Computed values

Crystal	Symmetry	Functional	Average volume per atom [Å³/atom]
GeNS	Pbcn, #60	DFT (r2SCAN)	16.7
Mo2Si	I4/mcm, #140	DFT (r2SCAN)	14.4